Simulation summary

antipolar orthorhombic (Pbca) HfO2 with Ca on 3.12% of the cation sites and compensating vacancies on 1.56% of the O sites, clamped to the polar phase's (001) plane at -2% biaxial strain, in its own lowest orientation, one quasi-random Hf31CaO63 cell
functional: LDA
remark: not checked against measurements
energy relative to the polar Pca21 film: -48.4 meV per formula unit

monoclinic (P21/c) HfO2, clamped to the polar phase's (001) plane at +3% biaxial strain, in its own lowest orientation
functional: HSE06 on r2SCAN+rVV10 geometries
remark: not checked against measurements
energy relative to the polar Pca21 film: -127.8 meV per formula unit

Pbcn Hf₀.₅Zr₀.₅O₂, on a (001) polar-phase template at -3% epitaxial strain, in its own energetically favored orientation, one Hf₁₆Zr₁₆O₆₄ quasirandom configuration
functional: HSE06 on r2SCAN+rVV10 geometries
remark: not checked against measurements
energy relative to the polar Pca21 film: -52.7 meV per formula unit

antipolar orthorhombic (Pbca) Hf₀.₅Zr₀.₅O₂ doped with 6.25 cat.% Y, charge-compensated by oxygen vacancies on 1.56% of the O sites, on a (111) polar-phase template at -2% epitaxial strain, in its own energetically favored orientation, one Hf₁₅Zr₁₅Y₂O₆₃ quasirandom configuration
functional: r²SCAN
remark: not checked against measurements
energy relative to the polar Pca21 film: -9.8 meV per formula unit